Computed values

tetragonal MnNiRuZn (space group P4mm, #99) / r²SCAN / volume: 13 Å³ per atom
NiAs-type TiSb / r²SCAN / log moment slope with log volume: 6.58 / hydrostatic bulk modulus: 94.2 GPa